DFT results

ZnCd3O4 (space group P-43m)
functional: SCAN
remark: doubtful: it includes the strain energy of another functional's geometry
energy of mixing ΔE_mix (reference states: ZnO and CdO, both in space group F-43m): 11.86 meV per atom